Calculated properties

Crystal	Symmetry	Case	Theory	Calculated energy gap [eV]
Ge2Si3C5	P3m1	-1.5% biaxial strain in the (0001) plane	HSE06@PBE	2.62